* a 2-atom Zn cluster on bare α-Al2O3(0001), lowest heaped or upright form: r²SCAN+rVV10 (remark: may include a change of the surface itself) smallest Zn-Zn separation within the cluster 2.44 Å, closest contact with a surface O atom 2.13 Å, Σq_Bader over the cluster atoms 0.74 e, Σm_Hirshfeld over the cluster atoms (spin only) 0.9 Bohr magnetons, metal–support adhesion energy of the whole cluster, with the free cluster held in its adsorbed shape (positive if bound) -0.22 eV
* 3-atom zinc nucleus on clean TiN(111) (Ti-terminated), most stable isomer lying flat on the surface: PBEsol (remark: the slab's magnetism may be an artefact) smallest Zn-Zn separation within the cluster 2.83 Å, closest contact with a surface Ti atom 2.53 Å, Σq_Bader over the cluster atoms -1.47 e, Σm_Hirshfeld over the cluster atoms (spin only) 0.0 Bohr magnetons, metal–support adhesion energy of the whole cluster, with the free cluster held in its adsorbed shape (positive if bound) 5.68 eV
* clean AlN(10-10) surface with an adsorbed Zn_5 cluster, most stable isomer lying flat on the surface: r²SCAN+rVV10 smallest Zn-Zn separation within the cluster 2.38 Å, closest contact with a surface N atom 1.97 Å, Σq_Bader over the cluster atoms 0.08 e, Σm_Hirshfeld over the cluster atoms (spin only) 0.0 Bohr magnetons, metal–support adhesion energy of the whole cluster, with the free cluster held in its adsorbed shape (positive if bound) 6.07 eV